1. LaRuIn (space group P31m), neutral Ru vacancy (next to 3 In and 6 La), 27-atom cell: DFT-r2SCAN N(E) within ~0.4 eV of E_F 0.750 states/eV per atom
2. ScCu3Ga2 (space group P6_3/mmc, #194): DFT-HSE06 N(E) within ~0.4 eV of E_F 0.290 states/eV per atom
3. Mo3VS5Se3 (space group P3m1, #156): HSE06+D3(BJ) N(E) within ~0.4 eV of E_F 0.045 states/eV per atom, spin polarization ratio near the Fermi energy 9.41 %, maximum spin magnetic moment on a single atom 1.125 μB
4. TiCuGeSi (space group P4/nmm): DFT-r2SCAN N(E) within ~0.4 eV of E_F 0.437 states/eV per atom
5. Ru4Cu3O12 (space group Im-3, #204), phosphorus dopant on an oxygen site (P_O), 1 in every 24 substituted: DFT-r2SCAN N(E) within ~0.4 eV of E_F 0.625 states/eV per atom
6. VTaCSi (space group P-3m1, #164), neutral tantalum self-interstitial (Ta_i), 32-atom supercell: r2SCAN+SOC N(E) within ~0.4 eV of E_F 0.442 states/eV per atom
7. WIrRh2 (space group Amm2, #38), neutral rhodium-on-tungsten antisite (Rh_W) (site 1 of 2), 32-atom supercell: HISS N(E) within ~0.4 eV of E_F 0.529 states/eV per atom
8. Pt3Ag (space group P-6m2), neutral Pt vacancy (next to 3 Ag and 9 Pt), 36-atom cell: N12 N(E) within ~0.4 eV of E_F 1.155 states/eV per atom
9. Ti4ZnGe7 (space group I-4m2): DFT-PBEsol N(E) within ~0.4 eV of E_F 0.392 states/eV per atom, G_Hill 86.40 GPa, Hill-averaged Young's modulus 209.7 GPa, C11 229.4 GPa, C12 104.3 GPa, C13 61.18 GPa
10. BaPdGe2 (space group R-3m, #166): AM05 N(E) within ~0.4 eV of E_F 0.336 states/eV per atom
11. ScHfAl4 (space group F-43m, #216), neutral scandium-on-aluminum antisite (Sc_Al), 48-atom supercell: BEEF-vdW N(E) within ~0.4 eV of E_F 0.486 states/eV per atom
12. Mg3Rh3Bi (space group R-3m), Au substituting for Bi, 1 in 4: DFT-HSE06 N(E) within ~0.4 eV of E_F 0.177 states/eV per atom
13. Y8Te (space group P-62m, #189), neutral xenon in an interstitial position (Xe_i), 27-atom supercell: DFT-r2SCAN N(E) within ~0.4 eV of E_F 1.059 states/eV per atom
14. Hf3Zr2CN4 (space group C2/m, #12), neutral nitrogen self-interstitial (N_i), 30-atom supercell: DFT-HSE06 N(E) within ~0.4 eV of E_F 0.247 states/eV per atom
15. ordered Zr0.25Ti0.75PtSi (space group Pm, #6), vanadium dopant on a titanium site (site 1 of 3), 1 in every 6 substituted: DFT-r2SCAN N(E) within ~0.4 eV of E_F 0.389 states/eV per atom, spin polarization ratio near the Fermi energy 8.28 %, total spin moment per cell 0.917 μB, maximum spin magnetic moment on a single atom 1.711 μB
16. ScPd (space group Pm-3m, #221), silver dopant on a palladium site (Ag_Pd), Ag doping level: 3.12%: EV93 N(E) within ~0.4 eV of E_F 0.746 states/eV per atom
17. Y2Pt6P (space group C2/m, #12): DFT-PBEsol N(E) within ~0.4 eV of E_F 0.377 states/eV per atom
18. Hf2RuAl3 (space group P6_3/mmc, #194): DFT-r2SCAN N(E) within ~0.4 eV of E_F 0.674 states/eV per atom
19. LaGa2 (space group Fd-3m, #227), lead dopant on a gallium site (Pb_Ga), Pb doping level: 3.12%: MS-PBEl N(E) within ~0.4 eV of E_F 0.534 states/eV per atom
20. MoReSn2S8 (space group P1): DFT-r2SCAN N(E) within ~0.4 eV of E_F 0.276 states/eV per atom
21. Zr2GaC (space group R-3m, #166), cadmium dopant on a gallium site (Cd_Ga), Cd doping level: 25%: MN15-L N(E) within ~0.4 eV of E_F 0.415 states/eV per atom
22. Mo2CuAl3 (space group P6_3/mmc, #194): revTPSS N(E) within ~0.4 eV of E_F 0.479 states/eV per atom
23. Fe2RhAu (space group P4/mmm): DFT-PBEsol N(E) within ~0.4 eV of E_F 0.830 states/eV per atom, spin polarization ratio near the Fermi energy -31.06 %, maximum spin magnetic moment on a single atom 2.921 μB
24. ordered Ta0.25Nb0.75As0.5P0.5 (space group C2, #5): mBEEF N(E) within ~0.4 eV of E_F 0.237 states/eV per atom
25. YZrN2 (space group P4/mmm), Ti substituting for Y, 1 in 8: DFT-HSE06 N(E) within ~0.4 eV of E_F 0.209 states/eV per atom
26. TiNbW4N6 (space group Pmm2, #25): r2SCAN+SOC N(E) within ~0.4 eV of E_F 0.403 states/eV per atom
27. K2AgCuF6 (space group I4/mmm, #139), neutral vacancy on the potassium sublattice (V_K), 30-atom supercell: DFT-HSE06 (remark: doubtful: the cells may differ in a second way, such as a distortion that only some of them made, so their differences needn't come from the stated change) N(E) within ~0.4 eV of E_F 0.148 states/eV per atom
28. WRu5Al4 (space group P4/mmm, #123): DFT-r2SCAN N(E) within ~0.4 eV of E_F 0.641 states/eV per atom
29. Ca2Rh4AlSi3 (space group P-4m2, #115), neutral vacancy on the aluminum sublattice (V_Al), 40-atom supercell: rev-vdW-DF2 N(E) within ~0.4 eV of E_F 0.414 states/eV per atom
30. Mg4La5Ag (space group P4/mmm, #123), indium dopant on a silver site (In_Ag), 1 in every 4 substituted: DFT-r2SCAN N(E) within ~0.4 eV of E_F 1.007 states/eV per atom
31. WP2 (space group C2/m), Cd substituting for W, 1 in 12: DFT-r2SCAN N(E) within ~0.4 eV of E_F 0.295 states/eV per atom
32. In6NPSb4 (space group Pmm2), neutral In vacancy (next to 2 P and 2 Sb), 24-atom cell: DFT-r2SCAN N(E) within ~0.4 eV of E_F 0.390 states/eV per atom